Simulation summary

| Compound | Case | Method | Remark | Energy above the wurtzite phase [meV per formula unit] |
|---|---|---|---|---|
| layered hexagonal (held flat) GaN with O on 6.25% of anion sites and compensating vacancies on 2.08% of cation sites | no external stress, supercell composition Ga47N45O3 | r2SCAN+rVV10 | not checked against measurements | 450.5 |
| layered hexagonal (held flat) Al0.67Sc0.33N with Ca on 2.08% of the cation sites and O on 2.08% of the anion sites | stress-free, one quasi-random Al31Sc16CaN47O cell | DFT-r2SCAN | not checked against measurements | 88.4 |
| GaN:Dy (33.3 cat%), layered hexagonal structure with the layers fixed flat | fully relaxed Ga32Dy16N48 supercell, one special quasi-random structure | r2SCAN+rVV10 | not checked against measurements | 263.9 |
| zinc blende GaN with Sc on 41.7% of the cation sites | stress-free, one quasi-random Ga28Sc20N48 cell | DFT-PBEsol | not checked against measurements | 88.4 |
| (Mg, O)-codoped zb-GaN (Mg on 8.33% of cation sites, O on 8.33% of anion sites) | fully relaxed Ga44Mg4N44O4 supercell, one special quasi-random structure | DFT-PBEsol | not checked against measurements | 6.3 |
| rock salt-type AlN:Ca,Ti (8.33% Ca, 8.33% Ti, relative to all cations) | fully relaxed Al40Ca4Ti4N48 supercell, one special quasi-random structure | DFT-PBEsol | the same calculation in r2SCAN+rVV10 missed its lab check | 163.5 |
| NaCl-type Al0.75Sc0.25N with Lu substituting 2.08% of the cations | fully relaxed Al35Sc12LuN48 supercell, one special quasi-random structure | HSE06 on r2SCAN+rVV10 geometries | the same calculation in r2SCAN+rVV10 missed its lab check | 165.4 |
| NaCl-type ZnO with Ca substituting 25% of the cations | fully relaxed Zn36Ca12O48 supercell, one special quasi-random structure | HSE06 on r2SCAN+rVV10 geometries | the same calculation in r2SCAN+rVV10 missed its lab check | 150.9 |
| sphalerite-structure AlN:(Zn,Ta) with 33.3 at.% Zn and 16.7 at.% Ta relative to all cations | fully relaxed Al24Zn16Ta8N48 supercell, one special quasi-random structure | DFT-PBEsol | not checked against measurements | 43.1 |
| GaN:B (2.08 cat%), layered hexagonal structure with the layers fixed flat | fully relaxed Ga47BN48 supercell, one special quasi-random structure | HSE06 on r2SCAN+rVV10 geometries | not checked against measurements | 479.5 |
| zinc blende AlN with B on 8.33% of the cation sites and Lu on 8.33% of the cation sites | stress-free, one quasi-random Al40B4Lu4N48 cell | r2SCAN+rVV10 | not checked against measurements | 48.5 |
| AlN:Ga (8.33 cat%), layered hexagonal structure with the layers fixed flat | fully relaxed Al44Ga4N48 supercell, one special quasi-random structure | r2SCAN+rVV10 | not checked against measurements | 254.2 |
| layered hexagonal (held flat) AlN with In on 8.33% of the cation sites | stress-free, one quasi-random Al44In4N48 cell | r2SCAN+rVV10 | not checked against measurements | 266.4 |
| NaCl-type AlN with Sc substituting 16.7% of the cations | fully relaxed Al40Sc8N48 supercell, one special quasi-random structure | DFT (LDA) | the same calculation in r2SCAN+rVV10 missed its lab check | 116.3 |
| layered hexagonal (held flat) Al0.75Sc0.25N with Ca on 6.25% of the cation sites and compensating vacancies on 2.08% of the N sites | stress-free, one quasi-random Al33Sc12Ca3N47 cell | r2SCAN+rVV10 | not checked against measurements | 83.5 |
| NaCl-type AlN with La substituting 8.33% of the cations | fully relaxed Al44La4N48 supercell, one special quasi-random structure | DFT-PBEsol | the same calculation in r2SCAN+rVV10 missed its lab check | 380.5 |